HSE06 gives interstitial H complexed with Al substituting for Si (H_{i}–Al_{Si}) in 4H-carborundum (lowest-energy configuration for each charge state) (remark: not checked against measurements) a lowest principal value of the elastic dipole (positive if it expands the crystal) (charge 0) of 5.7 eV, a middle principal value of the elastic dipole (positive if it expands the crystal) (charge 0) of 9.6 eV and a highest principal value of the elastic dipole (positive if it expands the crystal) (charge 0) of 12.3 eV.

HSE06 on r2SCAN geometries gives an In atom (neighbours O at 2.10, 2.13, 2.13, 2.14 and 2.18 Å; nearest metal Zn at 2.96 Å; 5.89 Å from the defect) at an O vacancy holding one H (charge 0; as H on metal; the missing O was bonded to 2 In and 1 Ga; nearest metals Ga at 1.7 Å, In at 2.6 Å, Ga at 2.9 Å, Zn at 3.2 Å and Ga at 3.5 Å) in underdense amorphous InGaZnO4 of density 5.53 g/cm³ (remark: a learned potential made the glass; it may ionize in a larger cell; this form is never the stable one in HSE06) a net s spin on the atom (in its PAW sphere) of 0.008 electrons, a net p spin on the atom (in its PAW sphere) of 0.001 electrons and a net d spin on the atom (in its PAW sphere) of 0.000 electrons.

r²SCAN predicts that an excess hydrogen atom in a-Ti42Si8N50 (most stable site in one supercell, with Ti atoms at 1.91, 1.94 and 2.16 Å) (remark: a learned potential made the glass) has a vibrational frequency of H in the fixed host (lowest of three modes) of 717 cm⁻¹, a vibrational frequency of H in the fixed host (middle of three modes) of 1083 cm⁻¹ and a vibrational frequency of H in the fixed host (highest of three modes) of 1255 cm⁻¹.

r2SCAN+rVV10 on rescaled PBEsol geometries predicts that the (3 2 -1) surface plane of tantalum metal (Ta) [Im-3m] (unreconstructed (110) vicinal) (remark: not checked against measurements; run without spin, though a magnetic state lies lower) has a surface energy of 3.10 J/m2.

RPBE//rev-vdW-DF2 gives H2/t-MoSi2(112) (Si-terminated) (remark: the same calculation in rev-vdW-DF2 missed its lab check) an adsorption energy (negative if bound) of 0.02 eV.

r2SCAN+rVV10 gives a lone Cu atom adsorbed on H-covered Si(100)-2×1 (two H per dimer, one on each Si atom) (remark: the adatom is metastable, as it's lower once it enters or rearranges the surface; may depend on the cell and k-mesh) a distance to the nearest Si atom (at its lowest site) of 2.38 Å, a height above the clean surface's outermost atom (at its lowest site) of -1.07 Å, a Bader charge (at its lowest site) of -0.10 e and a magnitude of its Hirshfeld spin moment (at its lowest site) of 0.00 μB.

r2SCAN + T-matrix and Boltzmann transport predicts that interstitial Fe (Fe_{i}) in diamond (carbon) (net charge +1, 1 unpaired e⁻, 1E20 defects/cc, free-carrier scattering omitted) (remark: this method missed its lab check on dopants that give free carriers; leaves out scattering by the defect's spin or reorientation) has a reduction of the lattice thermal conductivity at 300 K of 83 % and an added thermal resistivity at 300 K of 2.0 m K/kW.

LAK ΔSCF on r2SCAN geometries predicts that a Zn atom (neighbours O at 1.91, 1.97 and 2.08 Å; H at 1.61 Å; nearest metal Zn at 3.03 Å; 1.61 Å from the defect) at an O vacancy holding one H (charge -1; as H on metal; the missing O was bonded to 2 In and 1 Zn; nearest metals Zn at 1.8 Å, In at 2.1 Å, In at 2.3 Å, In at 3.3 Å and In at 3.4 Å) in a-In–Ga–Zn–O with cation ratio In:Ga:Zn = 2:1:3 (remark: not checked against measurements; a learned potential made the glass; metals trap two of the electrons, and in HSE06 such forms are almost never as stable as charge +1; includes a lasting rearrangement of the glass; without the cell's charged background, about 0.2 eV higher per unit of positive charge) has a core-level Zn 2p binding-energy shift (relative to its element's mean in the defect-free film) of 0.40 eV.